- tetragonal calcium carbide (CaC2) (space group I4/mmm), with r2SCAN cell and atomic positions: AFQMC energy of cohesion 5.80 eV atom⁻¹
- scheelite-type PWO, with r2SCAN cell and atomic positions: AFQMC energy of cohesion 5.88 eV atom⁻¹
- D022 tantalum trialuminide: r2SCAN+rVV10 energy of cohesion 5.25 eV atom⁻¹; vs expt.: cohesive energy = 4.79 eV per atom (DO22, derived from heat of formation)
- xenotime ytterbium phosphate: r²SCAN energy of cohesion 5.87 eV atom⁻¹
- cubic mercury telluride (HgTe) (space group F-43m): r²SCAN energy of cohesion 1.56 eV atom⁻¹; vs expt.: cohesive energy = 1.64 eV per atom
- rock-salt europium(II) sulfide: r²SCAN energy of cohesion 5.02 eV atom⁻¹; vs expt.: cohesive energy = 204.8 kcal/mol (298 K)
- orthorhombic Re2P (space group Pnma): r²SCAN energy of cohesion 6.46 eV atom⁻¹
- hexagonal rhenium diboride (space group P63/mmc), with r2SCAN cell and atomic positions: RPA energy of cohesion 6.78 eV atom⁻¹
- cubic Ru2VSi (space group Fm-3m): r²SCAN energy of cohesion 6.11 eV atom⁻¹
- L21 Ni2VGa: r²SCAN energy of cohesion 4.51 eV atom⁻¹
- chalcopyrite silver aluminium sulfide: r2SCAN+rVV10 energy of cohesion 4.17 eV atom⁻¹
- galena (lead(II) sulfide): r²SCAN energy of cohesion 3.55 eV atom⁻¹; vs expt.: cohesive energy = 574.2 kJ/mol (298 K)